Calculations on the first intermediate in the aqueous cleavage of the In-O bond of In(OH)2(H2O)-OSn(OH)3 (a cluster model of an oxide of In, Ga, Zn or Sn, such as IGZO or ITO) by HF2⁻ (3 further explicit waters, etchant at 1 mol/L, a path on which the metal first binds the new group; at this point: with the bond whole and a new group other than water on the metal) with ωB97M-V/SMD//B3LYP-D4 yield a Wiberg bond index of the In–O bond to the leaving group of 0.40.
Calculations on one N2 molecule on free-standing graphene with a 16-atom hole (four rings, fused as in pyrene) whose 10 rim atoms are replaced by O with HSE06-D3(BJ) on r²SCAN+rVV10 geometries (remark: r2SCAN+rVV10 missed its lab check on the few such cases measured) yield an adsorption energy at the physisorption minimum (negative for binding) of -0.112 eV.
With rev-vdW-DF2, we obtain for stepped Ru(10-15) with one Ru atom at a depth of 2.3 Å replaced by H (H sits at the side of the vacancy, whose formation is included) (remark: metastable, as the impurity lies lower away from the site) a z(H) − z(top atoms of clean surface) of -3.39 Å, a shift of H from its lattice site of 1.15 Å, a nearest H–Ru separation of 1.86 Å, a H Bader charge of -0.14 e and a Δr_max (host atoms) of 0.18 Å.
Calculations on gaseous Mo(iPrCp)2H (name: hydridobis(isopropylcyclopentadienyl)molybdenum) with binary-encounter-Bethe (BEB) theory on G0W0 levels//ωB97X-D3(BJ) (remark: not checked against measurements) yield an electron-impact ionisation rate coefficient for Maxwellian electrons at kT = 2 eV of 3.5e-15 m³/s, an electron-impact ionisation rate coefficient for Maxwellian electrons at kT = 3 eV of 1.8e-14 m³/s, an electron-impact ionisation rate coefficient for Maxwellian electrons at kT = 5 eV of 9e-14 m³/s and an electron-impact ionisation rate coefficient for Maxwellian electrons at kT = 10 eV of 4e-13 m³/s.
With HSE06 on r²SCAN geometries, we obtain for an O atom (bonded to 1 In and 2 Ga; 3.96 Å from the defect) at an O vacancy holding one H (charge -1; as H on metal; the missing O was bonded to 3 Ga; nearest metals Ga at 1.8 Å, Ga at 1.8 Å, Ga at 2.6 Å, Ga at 3.4 Å and Ga at 3.5 Å) in a-InGaO (In:Ga = 1:5) (remark: such values missed their lab check; a learned potential made the glass; metals trap two of the electrons, and in HSE06 such forms are almost never as stable as charge +1; includes a lasting rearrangement of the glass) an electric quadrupole coupling constant C_Q of the O-17 nucleus of 5.53 MHz.
Calculations on a Ga–Y defect pair (Ga(Al)–Y(Al)) in wurtzite aluminium nitride (charge +1, spin 1/2, about C1 symmetry, nucleus: Al with 4 N at 1.85 to 1.90 Å, 5.23 Å from the atom with the most spin) with HSE (remark: the isotropic part lacks core polarization) yield a smallest-magnitude principal value of the ²⁷Al hyperfine tensor of 3.94 MHz, a ²⁷Al principal hyperfine constant Aii (middle in magnitude) of 4.34 MHz and an aluminum-27 A-tensor principal value with the largest magnitude of 4.56 MHz.
Calculations on the reaction Hf(CH3)(NH2)Cp2* + H* → Hf(NH2)Cp2* + CH4* on Hf/N-terminated HfN(100) with r²SCAN+rVV10//rev-vdW-DF2 (remark: this method puts whole depositions too far uphill) yield an energy change of the surface reaction, each species adsorbed on its own of 0.06 eV.
Calculations on N on O's site in alpha-quartz GeO2 (P3121) (net spin 1 μB at charge +2 and 2 μB at charge +1, in a metastable form at charge +1) with HSE (remark: it has rearranged away from the named sites; the same atoms are lower as another defect) yield an offset ΔQ of the potential energy curve minima for charge states +2 and +1 of 7.68 amu^½ Å and a largest atomic displacement between the +2 and +1 charge states of 0.42 Å.
With r²SCAN, we obtain for an In atom (bonded to 5 O; 3.49 Å from the defect) at an O vacancy (charge +2; the missing O was bonded to 4 In; nearest metals In at 2.2 Å, In at 2.4 Å, In at 2.5 Å, In at 2.8 Å and Zn at 3.3 Å) in amorphous InGaZnO_x (In/Ga/Zn molar ratio 3/1/1) (remark: such values missed their lab check, which had only other elements; a learned potential made the glass; includes a lasting rearrangement of the glass) a ¹¹⁵In NQCC (C_Q) of -353 MHz and a ηQ of 0.40.
With LDA on r²SCAN+rVV10 geometries, we obtain for FE Hf0.5Zr0.5O2(111) (Pca2_1) between (111)-oriented platinum plates with no voltage across them (6 cation planes thick, ordered alloy, fcc Pt strained to fit the film, abrupt single-domain model, polarization counted from cubic fluorite, polarized from bottom to top, with one O vacancy just under cation plane 3 from the bottom (by its place in the cubic fluorite), on a site that is fourfold in the bulk, one per 45 Å², neutral cell) (remark: not checked against measurements; an electrode reconstructed; includes a local reversal of the film's polarization; includes a change in the film far from the defect; includes a slide or shear of the stack; includes the electrode's rearranging) an uncorrected vacancy formation energy referenced to O2 at 0 K of 3.93 eV.
Calculations on the transition state in the aqueous cleavage of the Si-O bond of Si(CH=CH2)(CH3)2-OSiH3 (a cluster model of a silylated oxide or low-k film) by H3PO4 (3 further explicit waters, etchant at 1 mol/L, direct path with no adduct; at this point: Si-O forms, Si-O breaks and 3 H transfers) with B3LYP-D4/C-PCM yield a Si(central)–O(leaving) bond length of 1.878 Å, an imaginary-mode frequency νi (magnitude) of 505 cm^-1, a forming Si–O bond distance of 2.134 Å and a bond angle between the attacking and departing groups of 178 degrees.
With r²SCAN+rVV10//rev-vdW-DF2, we obtain for the cleavage of CO2* into CO* and O* on the Al/Cu-terminated (101) surface of θ-phase CuAl2 (remark: the same calculation in rev-vdW-DF2 missed its lab check; the surface itself rearranges) an ETS − EIS, with the adsorbed reactant as initial state of 0.73 eV and an apparent activation barrier, referenced to the gas-phase reactant of -0.11 eV.
Calculations on an O vacancy near the interface of SiO2 on the polar faces of 4H-SiC (model 3) (0.8 Å into the amorphous SiO2 from interface 1, the Si face, (0001), of 4H-SiC against SiO2, at a site bonded to 2 Si) with HSE (remark: one site in one model; the carrier is trapped on other atoms nearby; this method missed its lab check) yield a Hubbard U of the defect level, U_eff, with q = 0 as the middle charge state of 4.61 eV.
With r²SCAN on HSE06 geometries, we obtain for a C–Si defect pair (C(Si)–Si(C)) in 4H-carborundum (4H polytype, charge +1, spin 1/2, on the hexagonal site of C and the quasi-cubic site of Si, about Cs symmetry, nucleus: Si with 3 C at 1.86 to 1.87 Å and 1 Si at 2.21 Å, 2.21 Å from the atom with the most spin) (remark: the isotropic part lacks core polarization) an A_iso(²⁹Si) of 11.2 MHz and a ²⁹Si dipolar hyperfine coupling T (A∥ = a_iso + 2T) of 0.75 MHz.
With r²SCAN on r²SCAN+rVV10 geometries, we obtain for a Cl atom (bonded to 2 La of the surface; accepting an H bond from O) of reacted HCl (split into Cl (on La) and H (on O)) on clean (0001) surface of hexagonal La2O3 (coverage 0.83 per nm²) (remark: other products may be lower) a Cl Bader charge (ground state) of -0.79 e.
With rev-vdW-DF2, we obtain for cyclopentadiene adsorbed on Al/Ru-terminated RuAl(110) a minimum bond length from adsorbed-species carbon to surface ruthenium of 2.21 Å and a length of the longest C-C bond within the adsorbed species of 1.53 Å.